DFT results

PBEsol predicts that Al at the Mg position in In3Mg2S8Ti (R-3m) (1 in 4) has an energy of substitution of 1.05 eV.
MS2 gives Rh at the Mg position (site 1 of 2) in dimagnesium silicate (P-3m1) (1 in 12) (remark: doubtful: it includes the strain energy of another functional's geometry) an energy of substitution of 6.26 eV.
r2SCAN+rVV10 gives B at the P position in PScSr (P4/nmm) (1 in 8) an energy of substitution of 3.20 eV.
r²SCAN predicts that Ga at the Sn position in Cu2Sn (P4/nmm) (1 in 8) has an energy of substitution of 0.10 eV.
PET-OMat-S (machine-learned potential) gives Mn at the Zn position in AlTe4Zn2 (P-42m) (1 in 8) an energy of substitution of 0.39 eV.
mBEEF predicts that Ta substituting for Ca in Ca6YSe8 (I4/mmm) (1 in 12) (remark: doubtful: it includes the strain energy of another functional's geometry) has an energy of substitution of 2.66 eV.
MACE-MPA-0 (machine-learned potential) predicts that vanadium at the Ti position in Hf2ScTiZr4 (P4/mmm) (1 in 4) has an energy of substitution of 0.56 eV.
LDA gives N at the C position in CSi3 (P-6m2) (1 in 8) an energy of substitution of -0.60 eV.
PBEsol predicts that O at the C position (site 2 of 2) in C3N2Zr8 (C2/m) (1 in 6) has an energy of substitution of -3.07 eV.
PBEsol predicts that W at the Al position in CsCl-type iron monoaluminide (1 in 16) has an energy of substitution of -0.25 eV.
MACE-MPA-0 (machine-learned potential) predicts that Zr at the La position in AlCLaY2 (P2/m) (1 in 6) has an energy of substitution of -0.42 eV.
rMS-RPBEl predicts that Ir substituting for Rh (13-fold site) in YSc2Rh3 (P4/mmm) (1 in 12) (remark: doubtful: it includes the strain energy of another functional's geometry) has an energy of substitution of 0.09 eV.
PBEsol predicts that Sc substituting for Zr in CaZrCu2 (P4/mmm) (1 in 8) has an energy of substitution of -0.44 eV.
PBEsol gives Hf at the Ca position in Ca2Pd2Si (Fdd2) (1 in 12) an energy of substitution of 1.31 eV.
SevenNet-l3i5 (machine-learned potential) gives Zn at the Cu position in AgCuGaInSe4 (I-4) (1 in 4) an energy of substitution of -0.66 eV.
SevenNet-l3i5 (machine-learned potential) predicts that Nb at the Mo position in MoNi5 (F-43m) (1 in 4) has an energy of substitution of -1.09 eV.
PET-OMat-S (machine-learned potential) predicts that In at the Pb position in LaPbPd (P31m) (1 in 9) has an energy of substitution of -0.21 eV.
PET-OMat-S (machine-learned potential) predicts that Nb at the Ta position (site 1 of 3) in C2TaTi (P4mm) (1 in 12) has an energy of substitution of 0.32 eV.
PBEsol gives Cu at the Ga position in GaGeLaRh2 (I4mm) (1 in 5) an energy of substitution of 1.40 eV.
OFR2 gives Y at the Sc position in As2Ni4Sc (P42/mnm) (1 in 4) (remark: doubtful: it includes the strain energy of another functional's geometry) an energy of substitution of -0.34 eV.
vdW-DF3-opt2 gives Pb substituting for Si (site 1 of 2) in SnSiGe2 (P-4m2) (1 in 8) (remark: doubtful: it includes the strain energy of another functional's geometry) an energy of substitution of 0.60 eV.
PBEsol predicts that Ga at the Zn position in Al2Cu4TiZn (P4/mmm) (1 in 4) has an energy of substitution of 0.09 eV.
MACE-MPA-0 (machine-learned potential) predicts that Se at the As position (site 2 of 2) in As4Ga7P3 (R3) (1 in 8) has an energy of substitution of -0.17 eV.
HSE06 gives Te at the Cu position in wurtz-stannite CdCu2Se4Si (1 in 8) an energy of substitution of 2.65 eV.